{"formula": "Zr10GaSb6", "sg": "P-31m", "xc": "r2SCAN", "shear elastic modulus [GPa]": 61.7, "Young modulus [GPa]": 158, "Poisson ratio (ν)": 0.28, "density [g/cc]": 7.67, "bulk modulus (K) [GPa]": 119, "Ranganathan–Ostoja-Starzewski anisotropy index": 0.60}
{"formula": "Cl₈HgNa₆", "sg": "Fm3̄m", "xc": "r2SCAN", "ΔH_f [eV atom⁻¹]": -1.8}